Simulation summary

crystal  symmetry  case  method  remark  result  experimental value
trigonal SrRh₂Sb₂  #154  -  r²SCAN+rVV10  doubtful: it includes the strain energy of another functional's geometry  formation enthalpy -0.67 eV/atom  -
SrAgPO4  Cmcm  -  MACE-MPA-0 (machine-learned potential)  -  formation enthalpy -2.32 eV/atom  -
monoclinic CaRuO₄F  #12  -  SevenNet-l3i5 (machine-learned potential)  -  lowest zone-centre optic mode frequency (negative when imaginary) -43.85 cm⁻¹  -
LiSi  P3m1  -  rev-vdW-DF2  -  DOS near EF (about ±0.2 eV) 0.082 states/eV per atom  -
tetragonal Ta₂AuSi  #123  -  WC  -  DOS near EF (about ±0.2 eV) 0.528 states/eV per atom; average Fermi velocity 4.408 10⁵ m/s  -
Cd4Se2STe  Cmmm  -  LDA  -  G_VRH 30.22 GPa; Hill Young's modulus EH 79.70 GPa; polycrystalline Poisson's ratio ν (Hill average) 0.318; longitudinal sound speed in the polycrystalline material 3.999 km s⁻¹; transverse acoustic velocity vT in polycrystalline form 2.064 km s⁻¹; elastic Debye temperature θD 243.9 K  -
orthorhombic Sc₂Mn₂CoNi₃  #69  -  HSE06  -  DOS near EF (about ±0.2 eV) 0.187 states/eV per atom; spin polarization near EF 42.23 %; highest spin magnetic moment among all atomic sites 4.137 μ_B  -
monoclinic Ta₂O₅  #12  at a pressure of 6 GPa  r²SCAN  -  ρ 8.039 g/cm^3; avg. NN distance rNN 1.905 Å; minimum distance from O to its nearest neighbors 1.887 Å; longest O bond length in the first coordination shell 2.044 Å; (V − V0)/V0 -25.55 %  Ta2O5 (rhombic) at ambient pressure: density 8.2 g/cm³
tetragonal CaNi₂Sn₂O₇  #139  -  PBEsol+U  not the ground state  calculated band gap Eg 1.66 eV  -
tetragonal TaNbCo₄Al₆  #139  +1% (100) biaxial strain, out-of-plane dimension fixed  PBEsol  -  lowest zone-centre optic mode frequency (negative when imaginary) 111.6 cm⁻¹  -
tetragonal NaTbO₂  #141  (001) in-plane biaxial strain of -0.5%  PBEsol  -  lowest zone-centre optic mode frequency (negative when imaginary) 73.34 cm⁻¹  -
monoclinic Sr₂ScIn₃O₈  #8  -  r²SCAN+D3(BJ)-ATM  doubtful  hole effective mass (harmonic mean over directions) 3.107 m_0  -